First-principles data

compound; symmetry; case; method; remark; theoretical band gap [eV]; measured
PbSnMgTe₃; Imm2; -; HSE06; -; 0.40; -
Ca3Ga; P4/mmm; -; LDA; -; 0.00; -
PbCdSTe; R3m; +3% biaxial strain in the (0001) plane; PBEsol; doubtful: the gap is so narrow that the bands may be crossed or inverted; 0.06; -
CH₇N₇O₄; Pc; +1.5% biaxial strain in (001), no Poisson relaxation; B3LYP; -; 4.23; -
Nb₄W₂Mo₃; P-3m1; -; HSE06; -; 0.00; -
Cu₄IrNiAl₆; P4mm; -; HISS; -; 0.00; -
MoZn; I4/mmm; ε_biax = -1% in the (100) plane; r²SCAN; -; 0.00; -
Ge4Zn2O4Br3Cl; P1; at 8 GPa; evGW0@r2SCAN; -; 2.99; -
ordered Sn₀.₆Si₀.₄; R3m; +1.6% strain along the [11-20] axis, no transverse cell relaxation; r²SCAN; -; 0.00; -
ordered Sc₀.₆Ga₀.₄N; I-4m2; ε_biax = -3.6% in the (001) plane; HSE06; -; 2.86; -
Ge5SiC4; Imm2; -; BLYP; -; 0.00; -
Ta₄BC; P4/mbm; -; HSE12s; -; 0.00; -
ordered Cd₀.₂Zn₀.₈S₀.₄Se₀.₆; I-4m2; -; r2SCAN-L; -; 1.52; -
MgLaNi₂Ga₂; P-3m1; +2.4% biaxial strain in (0001), no Poisson relaxation; vdW-DF-C09; -; 0.00; -
NaCaIrH₆; P4/nmm; ε_biax = -0.8% in the (001) plane; BLYP; -; 3.47; -
L10 CoPt; -; ε_biax = -2.25% in the (001) plane; HSE06; -; 0.00; unstrained CoPt (phase not stated): band gap 0 eV (metallic, no gap)
ordered ZrIrSi₀.₇₅Ge₀.₂₅; Pm; -; r²SCAN; -; 0.00; -
PbSe; I-43m; -; HSEsol; -; 2.72; PbSe (NaCl type, Fm-3m): band gap 0.26 eV (at L)
GeH₃BCl₅NSi; P2₁/m; -; HLE17; -; 5.91; -
CuSiSbS; R3m; -; PBE0; -; 1.66; -
Ca2ZnNSb; P21/m; -; HSE06; -; 0.87; -
ordered GeS₀.₅Te₀.₅; R3m; ε_biax = -0.75% in the (0001) plane; HSE06@PBE; -; 0.51; -
C2N2S4; P21/c; -; HISS; -; 4.51; -
ScBi₂SeS₃Cl; Cm; ε_biax = -0.75% in the (001) plane; HSE06; doubtful: a label or description may not fit the structure that was computed; 2.53; -
Hf9Co11; I4/m; -; HSE06; -; 0.00; -
C₁₆H₄Cl₄N₄; P-1; -; r2SCAN+D3(BJ); -; 1.73; -
ScRu₂; Fd-3m; -; vdW-DF-cx; -; 0.00; ScRu2 (C14, P63/mmc): band gap 0 eV (a metal, no gap)
ScIrPdB₂; I-4m2; -; HSE06; -; 0.00; -
Ti₂ZnN; P6₃/mmc; -; HSE06; -; 0.00; -
La₂Hf₂O₇; C2/m; -; evGW0@r2SCAN; -; 6.08; La2Hf2O7 (Fd-3m): band gap 5.6 eV (film, photoconductivity)
C₁₄H₈S₂; P2₁/c; -; HSE06+D3; -; 3.50; -
SiC; P3m1; +2% biaxial strain in (11-20), no Poisson relaxation; MGGAC; -; 2.36; unstrained SiC (phase not stated): band gap 2.3 eV (298 K, one of two polymorphs)